At the transition-state theory on HSE06-D3(BJ)//r²SCAN+rVV10 with a CCSD(T) cluster correction level, the etch step (*O)2SiF2 + CH3F(g) → (*O)SiF3 + *OCH3 (CH3F breaking the Si-O back bond; once the site has reacted with 1 HF) on OH-functionalized amorphous SiO2 at 4.1 OH/nm² (cleavage of the 1.61 Å bond of the Si initially coordinated by F at 1.57 and 1.58 Å and O at 1.60 and 1.61 Å, cell area 1.45 nm²) (remark: r2SCAN+rVV10 missed its lab check on barriers; one patch of a glass that a learned potential made; one site of one small amorphous model; the surface is metastable, as it has a lower form) shows a log10 of the rate of crossing the barrier in s⁻¹ (from the gas at 1 Torr, per free site, 25 °C) of -36.6, a log10 of the rate of crossing the barrier in s⁻¹ (from the gas at 1 Torr, per free site, 250 °C) of -20.2, a log10 of the rate of crossing the barrier in s⁻¹ (from the gas at 1 Torr, per free site, 600 °C) of -11.2, a log10 of the rate constant of crossing the barrier in s⁻¹ (from the adsorbed state, 25 °C) of -31.8, a log10 of the rate constant of crossing the barrier in s⁻¹ (from the adsorbed state, 250 °C) of -13.3 and a log10 of the rate constant of crossing the barrier in s⁻¹ (from the adsorbed state, 600 °C) of -3.4.
At the transition-state theory on rev-vdW-DF2//r²SCAN+rVV10 level, the reaction Si4H10(g) → Si2H5* + Si2H5* (dissociative adsorption) at the two atoms of one dimer (bare Si and bare Si) on Cl/Si(001)-(2×1), Cl-covered everywhere but the reaction site (2.36 nm² supercell) (remark: r2SCAN+rVV10 missed its lab check on barriers; a lower path may exist) shows a log10 of the rate of crossing the barrier in s⁻¹ (from the gas at 1 Torr, per free site, 400 °C) of 0.4, a log10 of the rate of crossing the barrier in s⁻¹ (from the gas at 1 Torr, per free site, 600 °C) of 0.3, a log10 of the rate of crossing the barrier in s⁻¹ (from the gas at 1 Torr, per free site, 800 °C) of 0.3, a log10 of the rate of crossing the barrier in s⁻¹ (from the gas at 1 Torr, per free site, 1000 °C) of 0.3, a log10 of the rate constant of crossing the barrier in s⁻¹ (from the adsorbed state, 400 °C) of 7.7 and a log10 of the rate constant of crossing the barrier in s⁻¹ (from the adsorbed state, 600 °C) of 8.8.
At the transition-state theory on HSE06-D3(BJ)//r²SCAN+rVV10 with a ωB97M-V cluster correction level, the etch step (*Ge)3GeH + HCl(g) → (*Ge)3GeCl + H2(g) (HCl replacing H) on hydrogen-terminated germanium (111) with one Ge-H bond per top-layer atom (cell area 1.25 nm²) (remark: r2SCAN+rVV10 missed its lab check on barriers) shows a log10 of the rate of crossing the barrier in s⁻¹ (from the gas at 1 Torr, per free site, 25 °C) of -17.2, a log10 of the rate of crossing the barrier in s⁻¹ (from the gas at 1 Torr, per free site, 250 °C) of -8.1, a log10 of the rate of crossing the barrier in s⁻¹ (from the gas at 1 Torr, per free site, 600 °C) of -3.2 and a log10 of the rate constant of crossing the barrier in s⁻¹ (from the adsorbed state, 25 °C) of -10.3.
According to transition-state theory on HSE06-D3(BJ)//r²SCAN+rVV10, the ligand transfer O* + SiF4 → O-SiF3* + F*, which hands F to a top Mo atom (originally bonded to 6 O) on bare α-MoO3(010) (1.29 nm² cell) (remark: not checked against measurements; a lower path may exist; the slab may be too thin) has a log10 of the rate of crossing the barrier in s⁻¹ (from the gas at 1 Torr, per free site, 150 °C) of -13.6, a log10 of the rate of crossing the barrier in s⁻¹ (from the gas at 1 Torr, per free site, 250 °C) of -10.8, a log10 of the rate of crossing the barrier in s⁻¹ (from the gas at 1 Torr, per free site, 350 °C) of -8.9, a log10 of the rate constant of crossing the barrier in s⁻¹ (from the adsorbed state, 150 °C) of -5.5, a log10 of the rate constant of crossing the barrier in s⁻¹ (from the adsorbed state, 250 °C) of -2.3 and a log10 of the rate constant of crossing the barrier in s⁻¹ (from the adsorbed state, 350 °C) of -0.2.
According to transition-state theory on RPBE//r²SCAN+rVV10, the etch step (*GeH)(*Si)2SiF + HF(g) → (*GeH)(*Si)SiF2 + *SiH (HF breaking the Si-Si back bond) on Si0.5Ge0.5(100)-(2×1), with one H on each dimer atom (at the Si that starts bonded to F at 1.62, Si at 2.35, Si at 2.36 and Ge at 2.46 Å, whose 2.36 Å bond breaks, 1.22 nm² cell) (remark: r2SCAN+rVV10 missed its lab check on barriers; one random arrangement of the alloy) has a log10 of the rate of crossing the barrier in s⁻¹ (from the gas at 1 Torr, per free site, 25 °C) of -20.7, a log10 of the rate of crossing the barrier in s⁻¹ (from the gas at 1 Torr, per free site, 250 °C) of -10.5 and a log10 of the rate of crossing the barrier in s⁻¹ (from the gas at 1 Torr, per free site, 600 °C) of -4.9.
According to transition-state theory on rev-vdW-DF2//r²SCAN+rVV10, the etch step (*N)3Si(NH2) + H2O(g) → (*N)2Si(NH2)(OH) + *NH (H2O breaking the Si-N back bond) on a-Si3N4 surface at coverages of 4.3 nm⁻² for NH2 and 4.3 nm⁻² for NH (reaction site: Si, initial bonds to N: 1.72, 1.75, 1.77 and 1.77 Å, bond broken: 1.77 Å, cell area: 1.16 nm²) (remark: r2SCAN+rVV10 missed its lab check on barriers; a lower path may exist; its edge-sharing tetrahedra may be unusually reactive; one patch of a glass that a learned potential made; one site of one small amorphous model; the surface is metastable, as it has a lower form) has a log10 of the rate of crossing the barrier in s⁻¹ (from the gas at 1 Torr, per free site, 25 °C) of -25.9, a log10 of the rate of crossing the barrier in s⁻¹ (from the gas at 1 Torr, per free site, 250 °C) of -14.2, a log10 of the rate of crossing the barrier in s⁻¹ (from the gas at 1 Torr, per free site, 600 °C) of -7.9, a log10 of the rate constant of crossing the barrier in s⁻¹ (from the adsorbed state, 25 °C) of -25.2, a log10 of the rate constant of crossing the barrier in s⁻¹ (from the adsorbed state, 250 °C) of -9.3 and a log10 of the rate constant of crossing the barrier in s⁻¹ (from the adsorbed state, 600 °C) of -0.9.
According to transition-state theory on r²SCAN+rVV10, the reaction C2H2(g) → C2H2* (addition to dangling bonds; one C atom bonds to each site) at an atom of a step's edge and a top atom bonded to it (bare C and bare Si) on otherwise H-passivated 4H-SiC(0001) surface with bilayer-high steps (2.62 nm² supercell) (remark: this method missed its lab check on barriers) has a log10 of the rate of crossing the barrier in s⁻¹ (from the gas at 1 Torr, per free site, 1100 °C) of 4.6, a log10 of the rate of crossing the barrier in s⁻¹ (from the gas at 1 Torr, per free site, 1350 °C) of 4.4, a log10 of the rate of crossing the barrier in s⁻¹ (from the gas at 1 Torr, per free site, 1600 °C) of 4.3, a log10 of the rate constant of crossing the barrier in s⁻¹ (from the adsorbed state, 1100 °C) of 12.1, a log10 of the rate constant of crossing the barrier in s⁻¹ (from the adsorbed state, 1350 °C) of 12.1 and a log10 of the rate constant of crossing the barrier in s⁻¹ (from the adsorbed state, 1600 °C) of 12.1.
According to transition-state theory on ωB97M-V//r²SCAN+rVV10, the reaction PH3(g) + H* → PH2* + H2(g) (exchange with a surface group; the two bonds swap partners) at a surface Si atom on unrelaxed (coherent) Si0.75Ge0.25(001)-(2×1) layer with the in-plane lattice of Si, −1.0% strain, H-terminated surface (2.36 nm² supercell) (remark: not checked against measurements; one random arrangement of the alloy) has a log10 of the rate of crossing the barrier in s⁻¹ (from the gas at 1 Torr, per free site, 400 °C) of -14.2, a log10 of the rate of crossing the barrier in s⁻¹ (from the gas at 1 Torr, per free site, 600 °C) of -10.2, a log10 of the rate of crossing the barrier in s⁻¹ (from the gas at 1 Torr, per free site, 800 °C) of -7.7, a log10 of the rate of crossing the barrier in s⁻¹ (from the gas at 1 Torr, per free site, 1000 °C) of -5.9, a log10 of the rate constant of crossing the barrier in s⁻¹ (from the adsorbed state, 400 °C) of -6.6 and a log10 of the rate constant of crossing the barrier in s⁻¹ (from the adsorbed state, 600 °C) of -2.3.
According to transition-state theory on RPBE//r²SCAN+rVV10, the etch step SF6(g) → F (on 1 Ti) + SF5 (on 1 O) (SF6 breaking its S-F bond) on pristine anatase TiO2(101) (1.16 nm² supercell) (remark: not checked against measurements) has a log10 of the rate of crossing the barrier in s⁻¹ (from the gas at 1 Torr, per free site, 25 °C) of -43.6, a log10 of the rate of crossing the barrier in s⁻¹ (from the gas at 1 Torr, per free site, 250 °C) of -23.6 and a log10 of the rate of crossing the barrier in s⁻¹ (from the gas at 1 Torr, per free site, 600 °C) of -12.8.
At the transition-state theory on r²SCAN+rVV10 level, the reaction OH* + MeSO3H → O3SMe* + H2O (surface group's replacement) on hydroxylated rutile SnO2(110), with 4.7 terminal OH and 4.7 bridging OH per nm² (1.29 nm² cell) (remark: not checked against measurements; sensitive to the slab's thickness) shows a log10 of the rate of crossing the barrier in s⁻¹ (from the gas at 1 Torr, per free site, 100 °C) of 3.5, a log10 of the rate of crossing the barrier in s⁻¹ (from the gas at 1 Torr, per free site, 200 °C) of 2.7, a log10 of the rate of crossing the barrier in s⁻¹ (from the gas at 1 Torr, per free site, 300 °C) of 2.2, a log10 of the rate of crossing the barrier in s⁻¹ (from the gas at 1 Torr, per free site, 400 °C) of 1.8, a log10 of the rate constant of crossing the barrier in s⁻¹ (from an intermediate, 100 °C) of 3.7 and a log10 of the rate constant of crossing the barrier in s⁻¹ (from an intermediate, 200 °C) of 5.6.